DFT results

Task: estimate the DFT (LDA) result for MoSeTe (space group No. 187) (remark: doubtful).
Answer: electron effective mass 0.47 m_e

Task: estimate the DFT-PBEsol result for SnSi4C5 (space group No. 160).
Answer: electron effective mass 0.30 m_e